Calculated properties

Compound; Case; Functional; Remark; ΔE_f(min) + ΔE_m(long-range) for charge state +1 [eV]
interstitial H in non-crystalline Ga2O3; 180-atom sample no. 3, Fermi level at the conduction band minimum, against ½H2; DFT (r2SCAN); "a learned potential made the glass; the activation energy is too high, to judge by measurements"; 0.65